First-principles data

Calculations on the Pt(acac)2/Si$_2$H$_6$ thermal ALD process for PtSi on Si-terminated PtSi(011) (b < a < c) (doses: 10 Pa for 2 s then 100 Pa for 10 s, with 5 s purges, acac: acetylacetonate) with a mean-field microkinetic model on optB88-vdW//rev-vdW-DF2 (worse than guessing on published processes) (remark: this model missed its lab check; the model has no sink for the precursor's carbon, so any that stays limits growth; saturation is unsure, as dense layers rebuild the surface; no growth of PtSi, with solid SiO2 favoured; that may be false, as this functional puts deposition too far uphill) yield a net Pt deposition per ALD cycle at 100 °C of 0.00 atoms/nm², a net Si deposition per ALD cycle at 100 °C of 0.00 atoms/nm², a net Pt deposition per ALD cycle at 200 °C of 0.00 atoms/nm², a net Si deposition per ALD cycle at 200 °C of 0.00 atoms/nm², a net Pt deposition per ALD cycle at 400 °C of 0.00 atoms/nm² and a net Si deposition per ALD cycle at 400 °C of 0.00 atoms/nm².